H2 adsorbed on a full inhibitor layer of butylphosphonic acid (bound by BuPO3H2 + OH* → PC4H10O3* + H2O; 1.4 per nm²) on amorphous WO$_{3}$ with an OH density of 4.1 nm⁻², as a model of native W oxide (1.46 nm² supercell) was studied in r2SCAN+rVV10 (remark: one patch of a glass that a learned potential made), where its nearest-neighbor distance from the molecule's H to surface O equals 2.50 Å and its adsorbate net charge from Bader analysis equals 0.01 e. Within r2SCAN+rVV10, H2 adsorbed on amorphous HfO$_{2}$ with 6.7 OH per nm² after the reaction O-H* + MoCp2H2 → O-MoH(C$_{5}$H$_{5}$)$_{2}$* + H$_{2}$ (1.19 nm² supercell) (remark: one patch of a glass that a learned potential made; the reference surface relaxed to a lower form) is found to have a nearest-neighbor distance from the molecule's H to surface O of 2.45 Å and an adsorbate net charge from Bader analysis of -0.01 e. Within r2SCAN+rVV10, HCl adsorbed on a full inhibitor layer of acetic acid (bound by AcOH + OH* → C2H3O2* + H2O; 0.7 per nm²) on methyl-terminated amorphous SiO$_{2}$ with residual OH (2.8 Si-CH$_{3}$ and 1.4 OH per nm²), a model of SiOCH (1.45 nm² supercell) (remark: one patch of a glass that a learned potential made; the slab may have a lower form) is found to have a nearest-neighbor distance from the molecule's H to surface O of 1.85 Å and an adsorbate net charge from Bader analysis of -0.02 e. Tricarbonyl(trimethylenemethane)ruthenium adsorbed on a full inhibitor layer of (dimethylamino)trimethylsilane (bound by SiMe3(NMe2) + H* → SiC3H9* + C2H7N; 3.4 per nm²), less one molecule per cell, on silicon (100)-(2×1) surface in which every dimer carries one OH group and one hydrogen atom (OH always on the same side of the row) (1.18 nm² supercell) was studied in r2SCAN+rVV10, where its nearest-neighbor distance from the molecule's H to surface O equals 2.41 Å and its precursor Ru height relative to the top of the undisturbed layer (highest heavy atom) equals 1.2 Å. H2 adsorbed on AlN(0001), with NH2 on three in four of the top Al atoms and NH3 on the rest, carrying the product of RuCpEt(CO)2 → Ru(C5H5)Et(CO)* + CO (1.00 nm² supercell) was studied in r2SCAN+rVV10 (remark: the polar slab has an unscreened field; the precursor's own reaction is doubtful), where its nearest-neighbor distance from the molecule's H to surface O equals 2.94 Å and its adsorbate net charge from Bader analysis equals 0.00 e.